Simulation summary

Calculations on Te substituting for P in Al2PBi (I-42d) (1 in 8) with r²SCAN yield a ΔE$_{sub}$ of 1.39 eV.
Calculations on a gold dopant on a platinum site (Au$_{Pt}$) (next to 4 Ge, 3 Pd and 3 Pt) in trigonal PdPt$_{2}$NiGe$_{2}$ (P3m1) (1 of 12 replaced) with PBEsol yield a ΔE$_{sub}$ of 0.88 eV.